Calculated properties

[r2SCAN+rVV10] 1T-Gd2CCl2 (P-3m1): bulk modulus B0 = 40 GPa
[r2SCAN meta-GGA] orthorhombic LiSr2NH2 (Pnma): bulk modulus B0 = 35 GPa
[r2SCAN meta-GGA] tetragonal Pd2TeO6 (P42/mnm): bulk modulus B0 = 202 GPa
[r2SCAN+rVV10] rhombohedral SrHfBi2 (R-3m): bulk modulus B0 = 53 GPa
[r2SCAN meta-GGA] tetragonal Zr8Sn (I4/mmm): bulk modulus B0 = 98 GPa
[r2SCAN+rVV10] tetragonal Ca2GaBi4 (I4/mmm): bulk modulus B0 = 44 GPa
[r2SCAN meta-GGA] tetragonal K2Mg5Sn3 (I4/mmm): bulk modulus B0 = 25 GPa
[r2SCAN meta-GGA] rhombohedral K2LiAlH6 (R-3m): bulk modulus B0 = 28 GPa
[r2SCAN meta-GGA] monoclinic ZrAsO4 (Cm): bulk modulus B0 = 71 GPa
[r2SCAN meta-GGA] Y3Ag2Al9 (Immm): bulk modulus B0 = 86 GPa
[r2SCAN meta-GGA] tetragonal Sr10Si6F (I-42m): bulk modulus B0 = 36 GPa
[r2SCAN+U] triclinic Ba3Mo2O2(PO4)4 (P-1): bulk modulus B0 = 49 GPa
[r2SCAN meta-GGA] tetragonal Rh2TiGa (I4/mmm): bulk modulus B0 = 218 GPa
[r2SCAN+U] triclinic Mn5W(PO4)6 (P1): bulk modulus B0 = 98 GPa
[r2SCAN meta-GGA] hexagonal NiCu3 (P-6m2): bulk modulus B0 = 177 GPa
[r2SCAN meta-GGA] HfOSe (P213): bulk modulus B0 = 141 GPa
[r2SCAN meta-GGA] tetragonal MnPd6As (P4/mmm): bulk modulus B0 = 167 GPa
[r2SCAN+rVV10] Ti3AsTe3 (P63/m): bulk modulus B0 = 52 GPa
[r2SCAN+U] rhombohedral CrNb3(PO4)6 (R3): bulk modulus B0 = 67 GPa
[r2SCAN+rVV10] monoclinic ordered AuInSe1.5S0.5 (C2): bulk modulus B0 = 31 GPa
[r2SCAN+rVV10] monoclinic VP5O15 (P21/m): bulk modulus B0 = 27 GPa
[r2SCAN+rVV10] orthorhombic neodymium(III) telluride (Pnma): bulk modulus B0 = 55 GPa
[r2SCAN meta-GGA] tetragonal Sr5Au2Ga (I4/mcm): bulk modulus B0 = 29 GPa
[r2SCAN meta-GGA] orthorhombic Ca3GaAlSn2 (Imm2): bulk modulus B0 = 45 GPa